Simulation summary

| Compound | System | Method | Remark | Calculated band gap [eV] |
|---|---|---|---|---|
| ML NbOBr2 (structure type: NbOI2) | biaxial strain: +1%, starting geometry for relaxation: polar | HSE06 on r²SCAN+rVV10 geometries | not checked against measurements | 1.87 |